DFT results

r²SCAN on r²SCAN+rVV10 geometries gives a surface Al atom (bonded to 3 O, and to N of the adsorbate; 0.4 Å above the adsorbate-free surface's top heavy atom) beside intact adsorbed NH on bare alpha-Al₂O₃ (0001) (coverage 0.73 × 10¹⁴ cm⁻²) an atoms-in-molecules (AIM) charge on Al in the ground state of 2.44 e and an Al Bader charge (core-hole state, incl. hole charge) of 2.85 e.
DFT (r2SCAN) predicts that Al on Zr's site next to La on Hf's site in HfZrO4 [Pc] (polar orthorhombic phase, Hf and Zr in alternate (001) planes, charge -2, atom: Al with 5 O at 1.81 to 2.01 Å, part of the defect) has a QTAIM atomic charge of Al in the ground state of 2.50 e.
r²SCAN on r²SCAN+rVV10 geometries predicts that an Al atom (in C3H10AlN2O; bonded to O and N, and to 3 N of the surface) of the adsorbed product of the step N-AlMe(OiPr)* + N2H4 → N-Al(OiPr)(NHNH2)* + CH4 (earlier: AlMe2(OiPr) monomer binds at N-H and loses Me as CH4) on AlN(101̄0) fully covered with Al-NH₂ and N-H groups (one NH₂ per top Al, one H per top N) (coverage 1.08 × 10¹⁴ cm⁻²) (remark: the product may have lower forms) has an atoms-in-molecules (AIM) charge on Al in the ground state of 2.45 e, an Al Bader charge (core-hole state, incl. hole charge) of 2.77 e and a gain in QTAIM electron population of the adsorbate due to the core hole (exaggerates the charge transfer) of 0.42.
r²SCAN on r²SCAN+rVV10 geometries gives an Al atom (in AlCl2; bonded to 2 Cl, and to 4 W of the surface) of the adsorbed product of the step AlCl3 → AlCl2* + Cl* on clean W(110) (coverage 0.88 × 10¹⁴ cm⁻²) (remark: the product may have lower forms) an atoms-in-molecules (AIM) charge on Al in the ground state of 1.76 e, an Al Bader charge (core-hole state, incl. hole charge) of 0.82 e and a gain in QTAIM electron population of the adsorbate due to the core hole (exaggerates the charge transfer) of 1.75.